Simulation summary

According to mBEEF, Fe2WCSn (P4/mmm) (+2% isotropic strain within the (001) plane) has a calculated band gap of 0.00 eV. At the hybrid DFT (HSE06) level, SrMg2Au2Si2 (R-3m) shows a calculated band gap of 0.00 eV. According to r2SCANh, ordered RuSi0.75Ge0.25 (R3) (+1.2% strain applied along the [1-100] axis) has a calculated band gap of 0.63 eV. At the DFT (r2SCAN) level, Zr12In2BiPb (Fm-3) shows a calculated band gap of 0.00 eV.